formula	case	method	remark	defect-induced O 1s BE shift in the initial-state approximation (one atom, 1.0 Å from the defect center) [eV]	defect-induced O 1s BE shift in the initial-state approximation (one atom, 1.6 Å from the defect center) [eV]	defect-induced Si 2p BE shift in the initial-state approximation (one atom, 2.4 Å from the defect center) [eV]	defect-induced O 1s BE shift in the initial-state approximation (one atom, 2.4 Å from the defect center) [eV]	defect-induced Si 2p BE shift in the initial-state approximation (one atom, 2.5 Å from the defect center) [eV]	defect-induced Si 2p BE shift in the initial-state approximation (one atom, 2.7 Å from the defect center) [eV]
SiO2 on the (110) surface of Si0.75Ge0.25 constrained in plane to the silicon lattice	interstitial H (charge +1; 4.9 Å into the amorphous SiO2 from the interface; nearest its centre are H at 0.0 Å, O at 1.0 Å and O at 1.6 Å) in a stack	PBEsol on HSE06 geometries	atoms' shifts narrowly missed their lab check; one small model of the interface	4.15	1.58	1.95	1.41	0.92	0.90